First-principles data

formula; space group; case; functional; remark; result
YSc2AlN4; C2/m; neutral Sc vacancy, 32-atom cell, from the pure elements; rev-vdW-DF2; doubtful: it includes the strain energy of another functional's geometry; formation enthalpy 8.9 eV
tetragonal Ca2PdIn; P4/mmm, no. 123; neutral v_Ca defect, 32-atom simulation cell; r2SCAN meta-GGA; -; density of states N(E) averaged over approximately E_F ± 0.4 eV 0.442 states/eV per atom
rhombohedral Sc4Ir3Ag; R-3m, no. 166; (11-20) surface plane, 9.1 Å thick layer; r2SCAN meta-GGA; -; work function 3.9 eV
TeSO4; Ima2; -; MACE-MPA-0 (machine-learned potential); -; V/N 16 Å³/atom
hexagonal CaLaPd4Ga2; P-6m2, no. 187; (11-20) surface plane, 10.9 Å thick layer; r2SCAN meta-GGA; -; theoretical electronic band gap 0.0 eV
tetragonal Y2FeAl2Ga4; I4/mmm, no. 139; -; r2SCAN meta-GGA; -; "element-resolved orbital moment for the most magnetic element 0.061 μB; E_mix (ref. Y2FeGa6 and Y2FeAl6, both Fm-3m) -0.198 meV per atom; Hill-averaged Poisson ratio 0.351"
cubic VFeCoGa; F-43m, no. 216; -; WC; -; "density of states N(E) averaged over approximately E_F ± 0.4 eV 0.858 states/eV per atom; spin polarisation near the Fermi level 45.50 %; max. atomic spin moment m_s 0.552 μB"
Ca6S5; C2/m; (010) surface, 6.0 Å film; HISS; -; conduction band minimum below the vacuum level 2.3 eV